Simulation summary

r²SCAN predicts that Ni_Au in LaAuO2 in R-3m (Ni doping level: 25%) has a total magnetic moment per cell of 1 μ_B and a highest spin magnetic moment among all atomic sites of 0.898 μ_B.
LDA gives HfZrBr8 in P2 a frequency of the highest optical mode at Γ in the computed cell of 289.7 cm⁻¹.
vdW-DF2 gives the (0001) surface of ilmenite CdSnO3 in R-3 (10.0 Å film) an electron affinity of 5.01 eV.
PBE gives the (010) surface plane of Mg4CdO5 in Immm (d_slab = 4.4 Å) a calculated E_gap of 2.13 eV.
PBE gives elpasolite Cs2KScCl6 an E_f of -2.13 eV atom⁻¹.
PBE+D3(BJ) gives a freestanding sheet of TiVP2S6 in C2 (2-layer) (remark: doubtful) a work function Φ of 4.26 eV.
LDA predicts that the (100) surface plane of ferroelectric orthorhombic zirconium dioxide (d_slab = 10.6 Å) has an electron affinity of 3.70 eV. When ZrO2 (phase not stated) is measured, the electron affinity is 2.5 eV.
PBEsol predicts that the (100) surface plane of Fe2CoNi in Pmma (d_slab = 3.5 Å) has a work function Φ of 4.73 eV.